Computed values

[DFT-LDA] rhombohedral ordered Sc0.25Ga0.25Al0.5N (R3m), (0001) biaxial strain, ε = +2.25%: volume per atom = 11.8 Å3/atom
[DFT (PBEsol)] tetragonal ordered Si0.875Sn0.125 (I-42m): K0 = 85 GPa
[MACE-MPA-0 (machine-learned potential)] V4In3 (P6/mmm) (remark: not the ground state): formation enthalpy = 0.50 eV atom⁻¹
[DFT-LDA] ZrGaAl2 (I4/mmm), at 15 GPa: density of states within about 0.2 eV of the Fermi energy = 0.288 states/eV per atom, Fermi-surface average of vF = 6.833 10⁵ m/s
[DFT (PBEsol)] CuAgO (Cmcm): calculated energy band gap = 0.79 eV
[HSE06 hybrid DFT] tetragonal Ti3WIr2 (P4/mmm): calculated energy band gap = 0.00 eV
[HSE06 hybrid DFT] Cd3HgSe4 (R3m): volume per atom = 29.1 Å3/atom
[HSE06 hybrid DFT] hcp elemental silver (P63/mmc), (11-20) biaxial strain, ε = +2%: density of states within about 0.2 eV of the Fermi energy = 0.254 states/eV per atom, Fermi-surface average of vF = 14.66 10⁵ m/s, ΔE vs. the undeformed cell = 4.237 meV atom⁻¹, average of the two in-plane principal stresses (tension taken as positive) = 1.976 GPa